Within r2SCAN+rVV10, antipolar o-HfO<sub>2</sub> (Pbca) with uncompensated V_O on 6.25% of O sites (fully relaxed Hf<sub>32</sub>O<sub>60</sub> supercell) (remark: not checked against measurements) is found to have an energy relative to the polar Pca21 phase of -18.9 meV per formula unit.